When C5H6N2O4 (space group P-1) is calculated with r2SCAN+rVV10, the mean Bader basin volume (C) is 8.1 Å³, the mean Bader basin volume (H) is 3.8 Å³, the mean Bader basin volume (O) is 16.6 Å³ and the mean Bader basin volume (N) is 12.1 Å³.
When BaSrMgZn (space group No. 99) is calculated with r²SCAN, the wavelength (dip in reflectance) is 650 nm and the reflectance (dip in reflectance) is 54 %.
We ran r²SCAN on BaScPt₂Ga₂ (space group No. 164) and found that its permittivity at 633 nm (ε1) is -1.6 and its permittivity at 633 nm (ε2) is 12.
When Y3ZnGa2 (space group P-3m1) is calculated with r²SCAN, the electrons per atom (filled shells, Ga 4p) is 2.4 and the band centre from the Fermi level (filled shells, Ga 4p) is -1.95 eV.